amorphous 2:1:2 indium-gallium-zinc oxide, Zn atom (bonded to 4 O and 1 H; to 4 O without the defect; 1.83 Å from the defect) at interstitial H (charge -1; as H on metal; nearest metals Zn at 1.7 Å, Zn at 1.8 Å, In at 3.0 Å, Ga at 3.0 Å and In at 3.2 Å)
functional: LAK on r²SCAN geometries
remark: such values missed their lab check; a learned potential made the glass; usually not the lowest form at this charge
zinc-67 quadrupolar coupling C_Q: -19.1 MHz

aluminium nitride (AlN), Al_N center, net spin 1 μB at charge -1 and 0 μB at charge -2
functional: r²SCAN
remark: such values missed their lab check
E(q = -1, Req of q = -2) − E(q = -1, Req of q = -1): 0.66 eV
S (q = -1, from the q = -2 geometry): 12
accepting-mode phonon energy ħΩ for charge state -1, along the -1/-2 configuration coordinate: 43 meV
E(q = -2, Req of q = -1) − E(q = -2, Req of q = -2): 0.65 eV
S (q = -2, from the q = -1 geometry): 12
accepting-mode phonon energy ħΩ for charge state -2, along the -1/-2 configuration coordinate: 43 meV

otherwise H-covered Ge(001) with a (2×1) reconstruction, reaction I* + H* → HI(g) (recombinative desorption) at facing atoms of two dimer rows (Ge-I and Ge-H), 2.56 nm² cell
functional: r²SCAN+rVV10
zero-point vibrational energy (ZPVE) correction to the reaction energy for forming the separated products: -0.08 eV

α-aluminum(III) oxide, Ca_Al-C_Al associate, charge 0
functional: r²SCAN
remark: such values missed their lab check
defect-induced change in the 1s binding energy of one oxygen atom 3.7 Å from the center of the defect (initial-state model, relative to the perfect crystal): -1.06 eV

formation of Rh(C2H5)Cl3I from RhCl3 and CH3CH2I by gas-phase oxidative addition
functional: ωB97X-D3(BJ)
remark: a ground state's spin is unsure
Hirshfeld stockholder charge of the first reactant's rhodium atom: 0.47 e

W(110) with one threefold-site O atom per two top-layer W atoms (2×1 periodicity), Cl atom (in Cl3Hf; bonded to Hf, and to W of the surface) of the adsorbed product of the step HfCl4 → HfCl3* + Cl*, coverage 0.88 per nm²
functional: r²SCAN ΔSCF on r²SCAN+rVV10 geometries
remark: not checked against measurements; the product may have lower forms
Cl 2p3/2 BE shift (after adding the work function of the surface without adsorbates, reference: Cl attached to Hf in HfCl4 vapor): -1.79 eV
Cl 2p3/2 BE shift, initial-state part (adsorbate-free surface WF added, reference: Cl bonded to Hf in gas-phase HfCl4): 0.68 eV
Cl 2p3/2 BE shift due to final-state effects, referenced to Cl bound to Hf in HfCl4 vapor (WF of the adsorbate-free surface added to the BE): -2.47 eV

amorphous 2:1:3 indium-gallium-zinc oxide, O atom (bonded to 1 In and 2 Zn at 1.90 to 2.11 Å), defect-free, quenched sample 4
functional: r²SCAN
remark: such values missed their lab check; a learned potential made the glass
C_Q (e²qQ/h) of ¹⁷O: 3.50 MHz
quadrupole asymmetry parameter η: 0.28

H interstitial in amorphous In-W-O (In:W = 14:1), mean over sites
functional: HSE06 (relaxed in HSE06)
remark: a learned potential made the glass; not checked against measurements
minimum activation energy for a single proton jump to another O, charge state +1: 0.59 eV

Zr(C2H5)CpCl2 adsorbed on Al-terminated D023-ZrAl3(110)
functional: optB88-vdW//rev-vdW-DF2
remark: the same calculation in rev-vdW-DF2 missed its lab check; a bond is so stretched that an adsorbate may be little more than its pieces
energy of formation from Zr(s), CH4(g), HCl(g) and H2(g): 1.31 eV

Ga(CH3)2(OH)···H2O precursor complex on the gas-phase protolysis pathway to Ga(CH3)(OH)2 + CH4, singlet
functional: r²SCAN-D4//ωB97X-D3(BJ)
remark: not checked against measurements
enthalpy change from the free reactants at 298 K: -55.3 kJ/mol

H/Si(001)-(2×1) (fully covered apart from the reacting sites), band of the Ge-Si stretch of SiH3 bonded to Ge (one mode per cell) at the reacting site after the step SiH3Cl(g) → SiH3* + Cl* (at neighbouring atoms of two dimers in one row (bare Ge and bare Ge)), 2.4 nm² cell
functional: rev-vdW-DF2
remark: the product may have lower forms
ω_harm: 336 cm-1

N,N'-dimethylacetamidinate detachment step Al(CH3CH(CH2)CH3)2(Me-amd)(ad) → Al(CH3CH(CH2)CH3)2(ad) + Me-amd(ad) on the Al/Ru-terminated (110) facet of RuAl, Me-amd: N,N'-dimethylacetamidinate
functional: harmonic transition-state theory on optB88-vdW//rev-vdW-DF2
remark: the same calculation in rev-vdW-DF2 missed its lab check on barriers
log10 of the forward rate constant in s⁻¹ at 200 °C: 8.7
log10 of the forward rate constant in s⁻¹ at 300 °C: 9.6
log10 of the forward rate constant in s⁻¹ at 400 °C: 10.3
log10 of the reverse rate constant in s⁻¹ at 300 °C, per site at unit coverages: 8.2
log10 of the fraction of gas-phase collisions with the surface that lead to reaction at 300 °C: 0.0